First-principles data

monoclinic scandium niobium oxide ScNbO$_4$ (C2/c) | DFT-r2SCAN | ratio of bulk to shear moduli (K/G): 3.04 | longitudinal speed of sound: 6.85 km/s | v$_t$: 3.27 km/s | Debye velocity: 3.68 km/s | θ$_D$: 493 K | minimum lattice thermal conductivity κ$_{min}$: 1.5 W/(m K)
Ba2SrO3 (Fddd) | DFT-r2SCAN | ratio of bulk to shear moduli (K/G): 1.88 | longitudinal speed of sound: 4.88 km/s | v$_t$: 2.72 km/s | Debye velocity: 3.03 km/s | θ$_D$: 333 K | minimum lattice thermal conductivity κ$_{min}$: 0.78 W/(m K)
Nb5Ga3 (I4/mcm) | DFT-r2SCAN (remark: metallic, and in good metals electrons carry most of the heat) | ratio of bulk to shear moduli (K/G): 2.08 | longitudinal speed of sound: 5.89 km/s | v$_t$: 3.19 km/s | Debye velocity: 3.56 km/s | θ$_D$: 413 K | minimum lattice thermal conductivity κ$_{min}$: 1.0 W/(m K)
cubic LiSr$_2$(CN$_2$)I$_3$ (Fd-3m) | DFT-r2SCAN | ratio of bulk to shear moduli (K/G): 2.24 | longitudinal speed of sound: 3.63 km/s | v$_t$: 1.92 km/s | Debye velocity: 2.15 km/s | θ$_D$: 218 K | minimum lattice thermal conductivity κ$_{min}$: 0.49 W/(m K)
Ba2LaPtO6 (Fm-3m) | DFT-r2SCAN (remark: metallic, and in good metals electrons carry most of the heat) | ratio of bulk to shear moduli (K/G): 2.75 | longitudinal speed of sound: 5.20 km/s | v$_t$: 2.57 km/s | Debye velocity: 2.89 km/s | θ$_D$: 342 K | minimum lattice thermal conductivity κ$_{min}$: 0.91 W/(m K)
monoclinic indium niobium oxide InNb$_3$O$_9$ (P2$_1$) | DFT-r2SCAN | ratio of bulk to shear moduli (K/G): 2.16 | longitudinal speed of sound: 5.13 km/s | v$_t$: 2.74 km/s | Debye velocity: 3.06 km/s | θ$_D$: 397 K | minimum lattice thermal conductivity κ$_{min}$: 1.1 W/(m K)
monoclinic Pt$_2$Te$_3$Se (C2/m) | r2SCAN+rVV10 (remark: metallic, and in good metals electrons carry most of the heat) | ratio of bulk to shear moduli (K/G): 1.66 | longitudinal speed of sound: 3.20 km/s | v$_t$: 1.85 km/s | Debye velocity: 2.05 km/s | θ$_D$: 212 K | minimum lattice thermal conductivity κ$_{min}$: 0.46 W/(m K)
triclinic ZnGa$_2$Te$_3$S (P1) | r2SCAN+rVV10 | ratio of bulk to shear moduli (K/G): 1.65 | longitudinal speed of sound: 3.70 km/s | v$_t$: 2.14 km/s | Debye velocity: 2.37 km/s | θ$_D$: 234 K | minimum lattice thermal conductivity κ$_{min}$: 0.48 W/(m K)
tetragonal Ca$_8$SbAs$_5$ (I-4) | r2SCAN+rVV10 (remark: metallic, and in good metals electrons carry most of the heat) | ratio of bulk to shear moduli (K/G): 2.11 | longitudinal speed of sound: 4.60 km/s | v$_t$: 2.48 km/s | Debye velocity: 2.77 km/s | θ$_D$: 279 K | minimum lattice thermal conductivity κ$_{min}$: 0.61 W/(m K)
tetragonal intermetallic Sc$_4$Rh$_5$Ga (P4/mmm) | DFT-r2SCAN (remark: metallic, and in good metals electrons carry most of the heat) | ratio of bulk to shear moduli (K/G): 2.34 | longitudinal speed of sound: 5.61 km/s | v$_t$: 2.93 km/s | Debye velocity: 3.28 km/s | θ$_D$: 388 K | minimum lattice thermal conductivity κ$_{min}$: 1.0 W/(m K)
tetragonal intermetallic SmCuGa$_3$ (I4mm) | DFT-r2SCAN (remark: metallic, and in good metals electrons carry most of the heat) | ratio of bulk to shear moduli (K/G): 1.95 | longitudinal speed of sound: 4.49 km/s | v$_t$: 2.48 km/s | Debye velocity: 2.76 km/s | θ$_D$: 314 K | minimum lattice thermal conductivity κ$_{min}$: 0.77 W/(m K)
orthorhombic La$_2$SbTe (Pmmn) | r2SCAN+rVV10 (remark: metallic, and in good metals electrons carry most of the heat) | ratio of bulk to shear moduli (K/G): 1.86 | longitudinal speed of sound: 3.98 km/s | v$_t$: 2.23 km/s | Debye velocity: 2.48 km/s | θ$_D$: 227 K | minimum lattice thermal conductivity κ$_{min}$: 0.44 W/(m K)
C22H10Br2F4 (P-1) | r2SCAN+rVV10 | ratio of bulk to shear moduli (K/G): 2.23 | longitudinal speed of sound: 3.07 km/s | v$_t$: 1.62 km/s | Debye velocity: 1.82 km/s | θ$_D$: 242 K | minimum lattice thermal conductivity κ$_{min}$: 0.71 W/(m K)
TiV2Pd (Ama2) | DFT-r2SCAN (remark: metallic, and in good metals electrons carry most of the heat) | ratio of bulk to shear moduli (K/G): 1.96 | longitudinal speed of sound: 5.84 km/s | v$_t$: 3.22 km/s | Debye velocity: 3.59 km/s | θ$_D$: 437 K | minimum lattice thermal conductivity κ$_{min}$: 1.1 W/(m K)
orthorhombic ZrTiAs$_2$Te$_2$ (Imm2) | DFT-r2SCAN (remark: metallic, and in good metals electrons carry most of the heat) | ratio of bulk to shear moduli (K/G): 1.29 | longitudinal speed of sound: 4.90 km/s | v$_t$: 3.03 km/s | Debye velocity: 3.34 km/s | θ$_D$: 357 K | minimum lattice thermal conductivity κ$_{min}$: 0.78 W/(m K)
cubic intermetallic ScMgAuIn (F-43m) | DFT-r2SCAN (remark: metallic, and in good metals electrons carry most of the heat) | ratio of bulk to shear moduli (K/G): 2.95 | longitudinal speed of sound: 3.89 km/s | v$_t$: 1.88 km/s | Debye velocity: 2.11 km/s | θ$_D$: 232 K | minimum lattice thermal conductivity κ$_{min}$: 0.58 W/(m K)
cubic nickel platinum antimonide Ni$_6$PtSb (Fm-3m) | DFT-r2SCAN (remark: metallic, and in good metals electrons carry most of the heat) | ratio of bulk to shear moduli (K/G): 2.36 | longitudinal speed of sound: 5.20 km/s | v$_t$: 2.70 km/s | Debye velocity: 3.03 km/s | θ$_D$: 391 K | minimum lattice thermal conductivity κ$_{min}$: 1.1 W/(m K)
triclinic MnSb$_2$F$_{12}$ (P-1) | r2SCAN+U+rVV10 | ratio of bulk to shear moduli (K/G): 1.66 | longitudinal speed of sound: 3.23 km/s | v$_t$: 1.86 km/s | Debye velocity: 2.07 km/s | θ$_D$: 260 K | minimum lattice thermal conductivity κ$_{min}$: 0.69 W/(m K)
monoclinic Sc$_6$C$_3$Se$_2$ (C2/m) | DFT-r2SCAN (remark: metallic, and in good metals electrons carry most of the heat) | ratio of bulk to shear moduli (K/G): 1.46 | longitudinal speed of sound: 6.93 km/s | v$_t$: 4.15 km/s | Debye velocity: 4.59 km/s | θ$_D$: 529 K | minimum lattice thermal conductivity κ$_{min}$: 1.3 W/(m K)
cubic TiS$_2$ (Fd-3m) | DFT-r2SCAN | ratio of bulk to shear moduli (K/G): 1.57 | longitudinal speed of sound: 5.62 km/s | v$_t$: 3.30 km/s | Debye velocity: 3.66 km/s | θ$_D$: 403 K | minimum lattice thermal conductivity κ$_{min}$: 0.93 W/(m K) [measured: TiS2 (P-3m1): Debye temperature 234 K (calorimetric, from T^3 term below 7 K, low-temperature heat capacity)]
hexagonal Hf$_4$AlC$_2$O (P-6m2) | DFT-r2SCAN (remark: metallic, and in good metals electrons carry most of the heat) | ratio of bulk to shear moduli (K/G): 1.48 | longitudinal speed of sound: 5.41 km/s | v$_t$: 3.22 km/s | Debye velocity: 3.57 km/s | θ$_D$: 437 K | minimum lattice thermal conductivity κ$_{min}$: 1.1 W/(m K)
cubic intermetallic NbMnCoAl (F-43m) | DFT-r2SCAN | ratio of bulk to shear moduli (K/G): 1.64 | longitudinal speed of sound: 7.22 km/s | v$_t$: 4.19 km/s | Debye velocity: 4.65 km/s | θ$_D$: 590 K | minimum lattice thermal conductivity κ$_{min}$: 1.6 W/(m K)
Ca4Pd2PtAg (R-3m) | DFT-r2SCAN (remark: metallic, and in good metals electrons carry most of the heat) | ratio of bulk to shear moduli (K/G): 2.26 | longitudinal speed of sound: 3.86 km/s | v$_t$: 2.03 km/s | Debye velocity: 2.27 km/s | θ$_D$: 241 K | minimum lattice thermal conductivity κ$_{min}$: 0.56 W/(m K)
tetragonal manganese silicide Mn$_3$Si$_4$ (I4/mmm) | DFT-r2SCAN (remark: metallic, and in good metals electrons carry most of the heat) | ratio of bulk to shear moduli (K/G): 2.65 | longitudinal speed of sound: 7.59 km/s | v$_t$: 3.80 km/s | Debye velocity: 4.27 km/s | θ$_D$: 574 K | minimum lattice thermal conductivity κ$_{min}$: 1.7 W/(m K)
brown phase BaNd$_2$CuO$_5$ | DFT-r2SCAN | ratio of bulk to shear moduli (K/G): 2.04 | longitudinal speed of sound: 5.56 km/s | v$_t$: 3.03 km/s | Debye velocity: 3.38 km/s | θ$_D$: 411 K | minimum lattice thermal conductivity κ$_{min}$: 1.1 W/(m K)
orthorhombic intermetallic MgAu$_6$In (Amm2) | DFT-r2SCAN (remark: metallic, and in good metals electrons carry most of the heat) | ratio of bulk to shear moduli (K/G): 5.98 | longitudinal speed of sound: 3.20 km/s | v$_t$: 1.18 km/s | Debye velocity: 1.34 km/s | θ$_D$: 153 K | minimum lattice thermal conductivity κ$_{min}$: 0.45 W/(m K)
Y2MnRu2 (Immm) | DFT-r2SCAN (remark: metallic, and in good metals electrons carry most of the heat) | ratio of bulk to shear moduli (K/G): 2.97 | longitudinal speed of sound: 4.62 km/s | v$_t$: 2.22 km/s | Debye velocity: 2.50 km/s | θ$_D$: 274 K | minimum lattice thermal conductivity κ$_{min}$: 0.68 W/(m K)
rhombohedral intermetallic La$_3$Mg$_2$Al$_7$ (R-3m) | DFT-r2SCAN (remark: metallic, and in good metals electrons carry most of the heat) | ratio of bulk to shear moduli (K/G): 1.29 | longitudinal speed of sound: 5.74 km/s | v$_t$: 3.54 km/s | Debye velocity: 3.91 km/s | θ$_D$: 415 K | minimum lattice thermal conductivity κ$_{min}$: 0.91 W/(m K)
orthorhombic SiCl$_2$ (Pnma) | r2SCAN+rVV10 | ratio of bulk to shear moduli (K/G): 1.66 | longitudinal speed of sound: 3.25 km/s | v$_t$: 1.88 km/s | Debye velocity: 2.09 km/s | θ$_D$: 207 K | minimum lattice thermal conductivity κ$_{min}$: 0.43 W/(m K)
orthorhombic intermetallic Fe$_{13}$Pt$_3$ (Amm2) | DFT-r2SCAN (remark: metallic, and in good metals electrons carry most of the heat) | ratio of bulk to shear moduli (K/G): 3.00 | longitudinal speed of sound: 5.08 km/s | v$_t$: 2.44 km/s | Debye velocity: 2.75 km/s | θ$_D$: 351 K | minimum lattice thermal conductivity κ$_{min}$: 1.0 W/(m K)
triclinic lutetium copper oxide Lu$_3$CuO$_6$ (P-1) | DFT-r2SCAN | ratio of bulk to shear moduli (K/G): 2.21 | longitudinal speed of sound: 5.37 km/s | v$_t$: 2.85 km/s | Debye velocity: 3.18 km/s | θ$_D$: 412 K | minimum lattice thermal conductivity κ$_{min}$: 1.2 W/(m K)
triclinic Mn$_5$Sn(PO$_4$)$_6$ (P1) | r2SCAN+U | ratio of bulk to shear moduli (K/G): 2.61 | longitudinal speed of sound: 7.50 km/s | v$_t$: 3.78 km/s | Debye velocity: 4.23 km/s | θ$_D$: 546 K | minimum lattice thermal conductivity κ$_{min}$: 1.6 W/(m K)